First-principles data

SiH2(NEt2)2 adsorbed on hydroxylated bixbyite In2O3(111), with 3.4 bridging OH per nm², coverage 0.56 per nm², intact by r2SCAN+rVV10 (remark: at best metastable, as a reacted form is lower in r2SCAN+rVV10; a bond of the surface opens) -> shortest N(adsorbate)-In(surface) bond length 2.41 angstrom, shortest H(adsorbate)-In(surface) bond length 1.98 angstrom, shortest Si(adsorbate)-O(surface) bond length 1.73 angstrom, maximum change in Si–H bond length upon adsorption 0.158 angstrom, maximum change in Si–N bond length upon adsorption 0.134 angstrom, maximum change in C–N bond length upon adsorption 0.031 angstrom